DFT results

Q: What does HSE06+D3(BJ)//r2SCAN+rVV10 give for a single Ru adatom on one-layer WS₂ (remark: the same calculation in r2SCAN+rVV10 missed its lab check on metal adatoms)?
A: The adsorption energy from the free atom (negative if bound) is -2.437 eV.

Q: What does r2SCAN+rVV10 give for Ta(NMe2)5 adsorbed on α-quartz SiO2(0001) with 9.7 geminal silanols per nm² (molecular adsorbate, areal density 0.70 nm⁻²)?
A: The shortest nonbonded distance from adsorbate H to surface H is 2.28 Å.

Task: estimate the a collision-limit estimate on ωB97M(2)//PBE0-D3(BJ) result for the gas-phase reaction BiH2(SH) → BiH2 + SH (remark: not checked against measurements).
Answer: log10 of an upper bound on the high-pressure rate constant in s⁻¹ (200 °C) -8.0, log10 of an upper bound on the high-pressure rate constant in s⁻¹ (300 °C) -3.7 and log10 of an upper bound on the high-pressure rate constant in s⁻¹ (400 °C) -0.6

Q: What does rev-vdW-DF2 give for Mo((CH₃)₃CN)(ads) on Mo(111) (remark: this method missed its lab check)?
A: The formation energy (against Mo(s), CH4(g), NH3(g) and H2(g)) is 1.35 eV.

Task: estimate the LAK on r2SCAN geometries result for an O atom (neighbours Ga at 1.76 Å (which has 3 O), In at 2.08 Å (5 O), Zn at 2.11 Å (4 O); 3.23 Å from the defect) at an O vacancy (charge +2; the missing O was bonded to 2 Ga and 2 Zn; nearest metals Zn at 2.4 Å, Ga at 2.4 Å, Zn at 2.5 Å, Ga at 3.0 Å and Zn at 3.1 Å) in amorphous 1:3:6 indium-gallium-zinc oxide (remark: such values missed their lab check; a learned potential made the glass).
Answer: quadrupole coupling C_Q of ¹⁷O 4.10 MHz and field-gradient asymmetry η 0.72

Task: estimate the r2SCAN+rVV10//rev-vdW-DF2 result for the reaction H2O* + O* → 2 OH* on Ru(0001) precovered with 11.8 O per nm² (1.02 nm² cell) (remark: the same calculation in rev-vdW-DF2 missed its lab check on clean surfaces' barriers).
Answer: reverse activation barrier from the separately adsorbed products 0.45 eV and energy of the transition state less that on the clean surface, both relative to the gas 1.18 eV

Q: What does r2SCAN+rVV10 on rev-vdW-DF2 geometries give for an ordered monolayer of the phosphonic acid C12H27O3P (R-PO(OH)2 → RPO3H* + H*, R = dodecyl, H* on a surface anion) on bare rutile TiO2(110) (remark: this kind of calculation missed its lab check; sensitive to the slab's thickness; at one density or more, not every molecule is bonded to the surface; at one density or more, protons moved, so the layer isn't quite the equation's product)?
A: The packing density with the lowest energy per molecule (out of 2.61, 3.49 and 5.23) is 2.61 molecules/nm².

Q: What does r2SCAN meta-GGA give for a Ga atom (bonded to 4 O; 2.59 Å from the defect) at interstitial H (charge -1; as H on metal; nearest metals Ga at 1.6 Å, Zn at 2.1 Å, Ga at 2.6 Å, Zn at 2.7 Å and Ga at 3.1 Å) in amorphous 1:1:2 indium-gallium-zinc oxide (remark: not checked against measurements; a learned potential made the glass; usually not the lowest form at this charge; without the cell's charged background, about 0.2 eV higher per unit of positive charge; with the core hole its sign may differ)?
A: The initial-state Ga 1s binding-energy shift (relative to its element's mean in the defect-free film) is -0.15 eV and the initial-state Ga 1s binding-energy shift (relative to the same atom without the defect) is 0.19 eV.